Computed values

PBE+D3(BJ) predicts that a sheet of HfPtSSe3 (Pm) (1 layer) has an orientationally averaged effective hole mass (harmonic average) of 0.472 m₀.

DFT-PBEsol predicts that Be2MgZn2O5 (#8) (remark: doubtful) has an orientationally averaged effective hole mass (harmonic average) of 1.721 m₀.

DFT (LDA) predicts that ZnPS3 (#12) has an orientationally averaged effective hole mass (harmonic average) of 0.620 m₀.

DFT-PBEsol predicts that NaScZn4N4 (P2/m) has an orientationally averaged effective hole mass (harmonic average) of 0.328 m₀, a G_VRH of 81.53 GPa, a Young's modulus E in the Hill approximation of 202.6 GPa, a polycrystalline Poisson's ratio ν (Hill average) of 0.242 and a polycrystalline longitudinal sound velocity of 6.488 km/s.